DFT results

Al3Ru2 (I4/mmm), potassium diffusion via vacancies, substitutional on the Ru site, paired with V_Ru | r2SCAN | magnetic moment of K in the lowest-energy state: 0 μB | relaxation volume in the lowest-energy state: 13.6 Å^3 | shortest K–Al interatomic distance in the most stable configuration: 2.61 Å